Computed values

Q: What does a collision-limit estimate on CCSD(T)//PBE0-D3(BJ) with Lindemann falloff give for the gas-phase reaction Al(acac)I2 → AlI2 + acac (acac: acetylacetonate) (remark: not checked against measurements)?
A: The log10 of an upper bound on the rate constant in s⁻¹ (300 °C, in 100 Pa of N2) is -30.2.

Q: What does transition-state theory on PBE0-D3(BJ) with Lindemann falloff give for the gas-phase reaction AlH2(MeCp) → AlH + cyclo[C(CH3)CHCH2CHCH] (remark: the same calculation in ωB97M-V missed its lab check on main-group rates; the saddle lies below the separated products; a bond opens before this saddle, over an unknown barrier)?
A: The log10 of an upper bound on the rate constant in s⁻¹ (300 °C, in 100 Pa of N2) is -5.3.

Q: What does a collision-limit estimate on PBE0-D3(BJ) with Lindemann falloff give for the gas-phase reaction Hf(CH3O)(MeCp)2(CH3) → Hf(CH3O)(MeCp)2 + CH3 (remark: not checked against measurements)?
A: The log10 of an upper bound on the rate constant in s⁻¹ (300 °C, in 100 Pa of N2) is -5.3.

Task: estimate the a collision-limit estimate on CCSD(T)//PBE0-D3(BJ) with Lindemann falloff result for the gas-phase reaction RuCp2 → RuCp + Cp (remark: not checked against measurements).
Answer: log10 of an upper bound on the rate constant in s⁻¹ (300 °C, in 100 Pa of N2) -33.3

Q: What does a collision-limit estimate on ωB97M-V//PBE0-D3(BJ) with Lindemann falloff give for the gas-phase reaction Ru(PF3)5 → Ru(PF3)4 + PF3 (remark: not checked against measurements)?
A: The log10 of an upper bound on the rate constant in s⁻¹ (300 °C, in 100 Pa of N2) is 3.3.

Task: estimate the a collision-limit estimate on PBE0-D3(BJ) with Lindemann falloff result for the gas-phase reaction SiF2(CH3)2 → SiF2(CH2)(CH3) + H (remark: not checked against measurements).
Answer: log10 of an upper bound on the rate constant in s⁻¹ (300 °C, in 100 Pa of N2) -20.5

Q: What does a collision-limit estimate on r2SCAN-D4//PBE0-D3(BJ) with Lindemann falloff give for the gas-phase reaction Sc(acac)3 → Sc(acac)2 + acac (acac: acetylacetonate) (remark: not checked against measurements)?
A: The log10 of an upper bound on the rate constant in s⁻¹ (300 °C, in 100 Pa of N2) is -18.0.

Q: What does a collision-limit estimate on r2SCAN-D4//PBE0-D3(BJ) with Lindemann falloff give for the gas-phase reaction AlBr → Al + Br (remark: not checked against measurements)?
A: The log10 of an upper bound on the rate constant in s⁻¹ (300 °C, in 100 Pa of N2) is -32.5.

Task: estimate the a collision-limit estimate on ωB97M(2)//PBE0-D3(BJ) with Lindemann falloff result for the gas-phase reaction AlH(CH3)I → AlHI + CH3 (remark: not checked against measurements).
Answer: log10 of an upper bound on the rate constant in s⁻¹ (300 °C, in 100 Pa of N2) -14.5

Q: What does a collision-limit estimate on r2SCAN-D4//PBE0-D3(BJ) with Lindemann falloff give for the gas-phase reaction WCl3 → WCl2 + Cl (remark: not checked against measurements; a ground state's spin is unsure)?
A: The log10 of an upper bound on the rate constant in s⁻¹ (300 °C, in 100 Pa of N2) is -25.7.

Q: What does a collision-limit estimate on PBE0-D3(BJ) with Lindemann falloff give for the gas-phase reaction MoOCl3 → MoCl3 + O (remark: not checked against measurements)?
A: The log10 of an upper bound on the rate constant in s⁻¹ (300 °C, in 100 Pa of N2) is -34.9.

Task: estimate the a collision-limit estimate on ωB97M(2)//PBE0-D3(BJ) with Lindemann falloff result for the gas-phase reaction NbBr5 → NbBr4 + Br (remark: not checked against measurements).
Answer: log10 of an upper bound on the rate constant in s⁻¹ (300 °C, in 100 Pa of N2) -2.8

Task: estimate the a collision-limit estimate on ωB97M-V//PBE0-D3(BJ) with Lindemann falloff result for the gas-phase reaction Al(CH3CH(CH2)CH3)I2 → Al(CH3CHCH2)I2 + CH3 (remark: not checked against measurements).
Answer: log10 of an upper bound on the rate constant in s⁻¹ (300 °C, in 100 Pa of N2) -10.9

Task: estimate the transition-state theory on ωB97M(2)//PBE0-D3(BJ) with Lindemann falloff result for the gas-phase reaction Zr(N(CH3)2)4 → Zr(CH3NCH2)(N(CH3)2)2 + HN(CH3)2 (remark: the same calculation in ωB97M-V missed its lab check on main-group rates; the saddle lies below the separated products).
Answer: log10 of an upper bound on the rate constant in s⁻¹ (300 °C, in 100 Pa of N2) -2.7

Task: estimate the a collision-limit estimate on ωB97M(2)//PBE0-D3(BJ) with Lindemann falloff result for the gas-phase reaction Al(C2H5)2(EtCp) → Al(C2H5)(EtCp) + C2H5 (remark: not checked against measurements).
Answer: log10 of an upper bound on the rate constant in s⁻¹ (300 °C, in 100 Pa of N2) -7.5

Task: estimate the a collision-limit estimate on r2SCAN-D4//PBE0-D3(BJ) with Lindemann falloff result for the gas-phase reaction Rh(EtCp)(CO)2 → Rh(CO)2 + EtCp (remark: not checked against measurements).
Answer: log10 of an upper bound on the rate constant in s⁻¹ (300 °C, in 100 Pa of N2) -11.9

Q: What does a collision-limit estimate on r2SCAN-D4//PBE0-D3(BJ) with Lindemann falloff give for the gas-phase reaction CF2CCHC(CF2)OH → CF2CCC(CF2)OH + H (remark: not checked against measurements)?
A: The log10 of an upper bound on the rate constant in s⁻¹ (300 °C, in 100 Pa of N2) is -14.7.

Task: estimate the a collision-limit estimate on r2SCAN-D4//PBE0-D3(BJ) with Lindemann falloff result for the gas-phase reaction Mo((CH3)3CN)2Cl2 → Mo((CH3)3CN)2Cl + Cl (remark: not checked against measurements).
Answer: log10 of an upper bound on the rate constant in s⁻¹ (300 °C, in 100 Pa of N2) -20.6

Q: What does a collision-limit estimate on r2SCAN-D4//PBE0-D3(BJ) with Lindemann falloff give for the gas-phase reaction Al(C2H5)2(hfac) → Al(C2H5)(hfac) + C2H5 (hfac: hexafluoroacetylacetonate) (remark: not checked against measurements)?
A: The log10 of an upper bound on the rate constant in s⁻¹ (300 °C, in 100 Pa of N2) is 0.9.

Task: estimate the a collision-limit estimate on CCSD(T)//PBE0-D3(BJ) with Lindemann falloff result for the gas-phase reaction Ni(Me-amd)2 → Ni(CH3NCNCH3)(Me-amd) + CH3 (Me-amd: N,N'-dimethylacetamidinate) (remark: not checked against measurements).
Answer: log10 of an upper bound on the rate constant in s⁻¹ (300 °C, in 100 Pa of N2) -10.7

Task: estimate the a collision-limit estimate on ωB97M-V//PBE0-D3(BJ) with Lindemann falloff result for the gas-phase reaction CH3CH2CCH → CH2CCH + CH3 (remark: not checked against measurements).
Answer: log10 of an upper bound on the rate constant in s⁻¹ (300 °C, in 100 Pa of N2) -11.5

Q: What does a collision-limit estimate on ωB97M-V//PBE0-D3(BJ) with Lindemann falloff give for the gas-phase reaction CH3C(CH3)NH → CH3C(CH3)N + H (remark: not checked against measurements)?
A: The log10 of an upper bound on the rate constant in s⁻¹ (300 °C, in 100 Pa of N2) is -17.7.

Task: estimate the a collision-limit estimate on CCSD(T)//PBE0-D3(BJ) with Lindemann falloff result for the gas-phase reaction MoOF2 → MoF2 + O (remark: not checked against measurements).
Answer: log10 of an upper bound on the rate constant in s⁻¹ (300 °C, in 100 Pa of N2) -45.6

Task: estimate the a collision-limit estimate on CCSD(T)//PBE0-D3(BJ) with Lindemann falloff result for the gas-phase reaction CH3CH(CH3)NH2 → CH3CHCH3 + NH2 (remark: not checked against measurements).
Answer: log10 of an upper bound on the rate constant in s⁻¹ (300 °C, in 100 Pa of N2) -12.9

Q: What does a collision-limit estimate on PBE0-D3(BJ) with Lindemann falloff give for the gas-phase reaction CF2CCHCCF → CFCCHCCF + F (remark: not checked against measurements)?
A: The log10 of an upper bound on the rate constant in s⁻¹ (300 °C, in 100 Pa of N2) is -23.1.

Task: estimate the a collision-limit estimate on CCSD(T)//PBE0-D3(BJ) with Lindemann falloff result for the gas-phase reaction Hacac → CH3C(O)CHC(CH2)OH + H (Hacac: acetylacetone (enol)) (remark: not checked against measurements).
Answer: log10 of an upper bound on the rate constant in s⁻¹ (300 °C, in 100 Pa of N2) -18.5

Task: estimate the a collision-limit estimate on CCSD(T)//PBE0-D3(BJ) with Lindemann falloff result for the gas-phase reaction CH2CHCHCO → CH2CHCH + CO (remark: not checked against measurements; a large T1 diagnostic; a species has a lower, rearranged form; the products need a change of spin).
Answer: log10 of an upper bound on the rate constant in s⁻¹ (300 °C, in 100 Pa of N2) -6.7

Q: What does a collision-limit estimate on r2SCAN-D4//PBE0-D3(BJ) with Lindemann falloff give for the gas-phase reaction Ir(MeCp)(chd) → Ir(MeCp) + chd (chd: 1,3-cyclohexadiene) (remark: not checked against measurements; the products need a change of spin)?
A: The log10 of an upper bound on the rate constant in s⁻¹ (300 °C, in 100 Pa of N2) is -20.0.

Q: What does a collision-limit estimate on r2SCAN-D4//PBE0-D3(BJ) with Lindemann falloff give for the gas-phase reaction PtF4 → PtF3 + F (remark: not checked against measurements; spin-orbit coupling is treated only roughly)?
A: The log10 of an upper bound on the rate constant in s⁻¹ (300 °C, in 100 Pa of N2) is -15.0.

Task: estimate the a collision-limit estimate on ωB97M-V//PBE0-D3(BJ) with Lindemann falloff result for the gas-phase reaction TiCpCl3 → TiCl3 + Cp (remark: not checked against measurements; unsure, as CCSD(T) disagrees).
Answer: log10 of an upper bound on the rate constant in s⁻¹ (300 °C, in 100 Pa of N2) -6.8

Task: estimate the a collision-limit estimate on ωB97M-V//PBE0-D3(BJ) with Lindemann falloff result for the gas-phase reaction AlFI2 → AlI2 + F (remark: not checked against measurements).
Answer: log10 of an upper bound on the rate constant in s⁻¹ (300 °C, in 100 Pa of N2) -42.3

Q: What does a collision-limit estimate on CCSD(T)//PBE0-D3(BJ) with Lindemann falloff give for the gas-phase reaction CH3CH2OH → CH3CHOH + H (remark: not checked against measurements)?
A: The log10 of an upper bound on the rate constant in s⁻¹ (300 °C, in 100 Pa of N2) is -18.8.